First-principles data

r2SCAN meta-GGA run on TaB₂ (tantalum diboride) in No. 191, vacancy-mediated migration of gold, Ta-site substitutional–vacancy pair, vacancy also on the Ta site finished: Bader charge of Au (at the transition state) = -0.53 e, magnetic moment of Au (at the transition state) = 0.04 μB, relaxation volume (at the transition state) = 11.5 Å³, shortest Au-B distance (at the transition state) = 2.09 Å